At the LAK ΔSCF on r2SCAN geometries level, an O atom (neighbours Ga at 1.88 Å (which has 4 O), In at 2.06 Å (5 O), In at 2.10 Å (5 O); 2.52 Å from the defect) at an O vacancy holding one H (charge -1; as H on metal; the missing O was bonded to 1 In, 1 Ga and 1 Zn; nearest metals In at 1.9 Å, Ga at 2.1 Å, Zn at 2.1 Å, Ga at 2.8 Å and Ga at 3.2 Å) in amorphous InGaZnO<sub>4</sub> (remark: not checked against measurements; a learned potential made the glass; it may ionize in a larger cell; metals trap two of the electrons, and in HSE06 such forms are almost never as stable as charge +1; without the cell's charged background, about 0.2 eV higher per unit of positive charge) shows a core-level O 1s binding-energy shift (relative to its element's mean in the defect-free film) of 0.01 eV.